Simulation summary

| compound | case | theory | result |
|---|---|---|---|
| C$_{10}$H$_9$N$_2$⁺(aq) | singlet, protonated at ring N; ligand, in any protonation state: 2,2′-bipyridine | B3LYP-D4/C-PCM with no outer waters | N-H bond length of the most positive H 1.029 Å; zero-point energy 450.9 kJ/mol |
| water-solvated H$_3$NSO$_3$ | singlet, protonated at amide N; ligand, in any protonation state: sulfamate | B3LYP-D4/C-PCM with no outer waters | N-H bond length of the most positive H 1.030 Å; zero-point energy 139.3 kJ/mol |
| water-solvated CH$_2$N$_4$ | singlet, protonated at ring N; ligand, in any protonation state: tetrazolate | B3LYP-D4/C-PCM with no outer waters | N-H bond length of the most positive H 1.022 Å; zero-point energy 123.2 kJ/mol |
| aqueous [Zn(NH$_3$)$_5$]²⁺ ion | trigonal bipyramidal, S = 0 | B3LYP-D4/C-PCM with no outer waters | N-H bond length of the most positive H 1.024 Å; zero-point energy 496.4 kJ/mol; harmonic wavenumber of the symmetric stretch of the bonds to Zn 368 cm-1; coordination number of Zn 5 |